Computed values

Compound	System	Method	Remark	Result
clean (110) surface of molybdenum	Ti atom (in Cl3Ti; bonded to 3 Cl, and to 3 Mo of the surface) of the adsorbed product of the step TiCl4 → TiCl3* + Cl*, adsorbed at an areal density of 0.89/nm²	r2SCAN on r2SCAN+rVV10 geometries	the product may have lower forms	Bader atomic charge q(Ti) in the electronic ground state 1.30 e; net Bader charge of the core-ionized titanium atom, core-hole charge included 0.95 e; increase in the adsorbate's Bader electron population with the core hole (an overestimate of the charge transfer) 1.27
low-density non-crystalline InGaZnO4 (mass density 4.75 g/cm³)	Zn atom (with a share of the trapped electrons; neighbours O at 1.99, 2.00 and 2.04 Å; nearest metal Zn at 2.35 Å; 2.98 Å from the defect) at an O vacancy holding one H (charge -1; as H on metal; the missing O was bonded to 1 In, 2 Ga and 1 Zn; nearest metals Ga at 1.9 Å, Ga at 2.2 Å, In at 2.3 Å, Ga at 2.9 Å and Zn at 3.0 Å)	HSE06 ΔSCF on r2SCAN geometries	not checked against measurements; a learned potential made the glass; metals trap two of the electrons, and in HSE06 such forms are almost never as stable as charge +1; without the cell's charged background, about 0.2 eV higher per unit of positive charge	Zn 2p core-level shift (CLS) from the mean Zn binding energy in the pristine film -0.26 eV
ligand-exchange reaction Ir(acac)(CO)2 + BCl3 → IrCl(CO)2 + BCl2OC(CH3)(CHC(CH3)(O)) in the gas phase	acac: acetylacetonate	transition-state theory with Eckart tunneling on ωB97M-V//ωB97X-D3(BJ)	not checked against measurements; overstated, as the saddle lies below the reactants	log10 k_HPL at 100 °C (k in cm³/molecule/s) -14.2; log10 k_HPL at 200 °C (k in cm³/molecule/s) -14.4; log10 k_HPL at 300 °C (k in cm³/molecule/s) -14.5; log10 k_HPL at 400 °C (k in cm³/molecule/s) -14.6
bare monoclinic HfO2(-111) substrate	ordered monolayer of the phosphonic acid C11H23O3P (R-PO(OH)2 → RPO3H* + H*, R = undec-10-enyl, H* on a surface anion), 4.58 molecules per square nanometre, with 2 in the computational cell	BEEF-vdW on rev-vdW-DF2 geometries	this kind of calculation missed its lab check; such changes were mostly too negative; a proton has passed between the heads, so the equation gives their average form	vacuum level shift ΔE_vac on coating, excluding band bending -0.93 eV